First-principles data

Within ωB97X-D3(BJ), gaseous CH2=CMeCOOMe (name: methyl methacrylate) is found to have a minimum Hirshfeld charge on a single CH3 group of 0.05 e, a most positive Hirshfeld charge on a single CH3 group of 0.15 e, a minimum Hirshfeld atomic charge q(O) of -0.28 e, a most positive stockholder (Hirshfeld) charge of any O atom of -0.12 e, an algebraically smallest Hirshfeld (stockholder) charge on an individual C atom not attached to H of -0.03 e and a highest Hirshfeld atomic charge of any C without C–H bonds of 0.20 e.
Within ωB97X-D3(BJ), gaseous NHSiMe3⁻ (singlet, anion of: trimethylsilylaminyl radical) is found to have a minimum Hirshfeld charge on a single CH3 group of -0.22 e, a most positive Hirshfeld charge on a single CH3 group of -0.20 e, a Hirshfeld partial charge on silicon of 0.28 e and a Hirshfeld charge summed over the atoms of the NH moiety of -0.63 e.
Within ωB97X-D3(BJ), gaseous AcOtBu (name: tert-butyl acetate) is found to have a minimum Hirshfeld charge on a single CH3 group of 0.02 e, a most positive Hirshfeld charge on a single CH3 group of 0.07 e, an algebraically smallest Hirshfeld (stockholder) charge on an individual C atom not attached to H of 0.07 e, a highest Hirshfeld atomic charge of any C without C–H bonds of 0.21 e, a minimum Hirshfeld atomic charge q(O) of -0.28 e and a most positive stockholder (Hirshfeld) charge of any O atom of -0.12 e.
Within ωB97X-D3(BJ), gaseous triaz (name: the neutral radical of the 1,3-diisopropyltriazenido ligand) is found to have a minimum Hirshfeld charge on a single CH3 group of 0.02 e, a most positive Hirshfeld charge on a single CH3 group of 0.03 e, a net Hirshfeld charge on each CH fragment of 0.05 e, a minimum Hirshfeld atomic charge q(N) of -0.11 e, a most positive stockholder (Hirshfeld) charge of any N atom of 0.02 e and a Hirshfeld spin population ρ_s of each CH3 group of 0.01.
Within ωB97X-D3(BJ), gaseous CH2=CMeCOOMe⁻ (doublet, anion of: methyl methacrylate) (remark: the ion is at best metastable) is found to have a minimum Hirshfeld charge on a single CH3 group of -0.07 e, a most positive Hirshfeld charge on a single CH3 group of 0.02 e, a minimum Hirshfeld atomic charge q(O) of -0.40 e, a most positive stockholder (Hirshfeld) charge of any O atom of -0.18 e, an algebraically smallest Hirshfeld (stockholder) charge on an individual C atom not attached to H of -0.17 e and a highest Hirshfeld atomic charge of any C without C–H bonds of 0.07 e.
Within ωB97X-D3(BJ), gaseous Hthd⁺ (doublet, cation of: 2,2,6,6-tetramethyl-3,5-heptanedione (enol)) is found to have a minimum Hirshfeld charge on a single CH3 group of 0.08 e, a most positive Hirshfeld charge on a single CH3 group of 0.09 e, an algebraically smallest Hirshfeld (stockholder) charge on an individual C atom not attached to H of -0.01 e, a highest Hirshfeld atomic charge of any C without C–H bonds of 0.22 e, a Hirshfeld charge summed over the atoms of the OH moiety of 0.11 e and a Hirshfeld charge summed over the atoms of the CH moiety of 0.16 e.